We ran r2SCAN meta-GGA on Sn at the Σ11 (113)[1-10] symmetric tilt grain boundary in fcc Rh (substituting on the most compressed Rh site, one solute atom per 0.84 nm²) (remark: this method missed its lab check) and found that its solute segregation energy, referenced to a substitutional site in bulk Rh (negative values favour segregation) is 0.05 eV.